Calculated properties

| Formula | System | Method | Remark | Result |
|---|---|---|---|---|
| free monolayer of h-BN | one impact of a neutral 15 eV Ar atom, incident along the normal, aimed at a point 0.1 Å from the highest B atom, on a line that passes 0.10 Å from B at the top and 1.38 Å from N at the top, slab at 0 K | r²SCAN molecular dynamics | not checked against measurements; one trajectory, not a mean | number of the slab's bonds left broken 0.00 |
| low-cristobalite SiO₂(101) (single-silanol coverage: 4.9 nm⁻²) | band of the O-C stretch of CH3 bonded to O (the 3rd highest in wavenumber of 3 such; one mode per cell) at the reacting site after the step O-H* + Hf(OMe)4 → O-Hf(OMe)3* + MeOH, A_cell = 1.6 nm² | rev-vdW-DF2 | not checked against measurements; the product may have lower forms | infrared intensity (per cell, field normal to the surface) 6.8 km/mol |